r2SCAN gives Fe4Y2SiGe3 (space group Amm2, no. 38) (remark: doubtful: it relaxed to a cell whose proportions differ from the given one's by over 8%) a formation energy of -0.51 eV/atom.
LDA gives Sb2Se3 (antimony selenide) (space group Fdd2, no. 43) (remark: doubtful: it includes the strain energy of another functional's geometry) a formation energy of -0.12 eV/atom. Experiment gives Sb2Se3 (Pnma) a formation enthalpy of -127.7 kJ/mol, or -0.2647 eV/atom (298 K).
LDA gives Pb2KRbSb2 (space group P4mm, no. 99) (remark: doubtful: it includes the strain energy of another functional's geometry) a formation energy of -0.24 eV/atom.
r2SCAN+SOC gives PdF4 (palladium tetrafluoride) (space group I41md, no. 109) a formation energy of -1.37 eV/atom.
PBEsol gives Mn5Si (space group Cmmm, no. 65) a formation energy of -0.24 eV/atom.
r2SCAN predicts that Bi3Co4La2As (space group Amm2, no. 38) has a formation energy of -0.31 eV/atom.
LDA gives CdZnBeS2Se (space group P21, no. 4) a formation energy of -0.83 eV/atom.
PBEsol gives Pb3GeO8 (space group P-4m2, no. 115) a formation energy of -0.97 eV/atom.
PBEsol gives TaMg5O6 (space group C2/m, no. 12) (remark: doubtful: a missing or small moment may come from starting with too little spin, or none) a formation energy of -2.26 eV/atom.
PET-MAD-S 1.6 (machine-learned potential) gives GaCuV2 (space group Pmmm, no. 47) a formation energy of -0.12 eV/atom.
MACE-MPA-0 (machine-learned potential) gives Ge7C (space group Pm, no. 6) a formation energy of 0.26 eV/atom.
r2SCAN gives BaSrCdBr6 (space group Imm2) a formation energy of -2.00 eV/atom.
PBEsol predicts that Cu2YLaO4 (space group P-6m2, no. 187) (2/2 superlattice) has a formation energy of -2.34 eV/atom.
MACE-MPA-0 (machine-learned potential) predicts that PtNb3N (space group Pmmm, no. 47) has a formation energy of -0.69 eV/atom.
MACE-MPA-0 (machine-learned potential) gives TlY2CsTe4 (space group P-6m2, no. 187) a formation energy of -1.26 eV/atom.
SevenNet-l3i5 (machine-learned potential) gives InGa2Al2N5 (space group R3m) a formation energy of -0.70 eV/atom.